Computed values

Task: estimate the r²SCAN result for monoclinic PdSe2.
Answer: upper d-band edge (occupied states) -1.37 eV

Q: What does r²SCAN give for CaLaPt8B2 in P6/mmm?
A: The upper d-band edge (occupied states) is -0.79 eV.

Task: estimate the r²SCAN result for PdSe in P42/m.
Answer: upper d-band edge (occupied states) -0.84 eV